Within PET-OMAD-S (machine-learned potential), ZnWN2 in P63/mmc is found to have an elastic stiffness c44 of 34.45 GPa and a VRH Poisson's ratio of 0.355.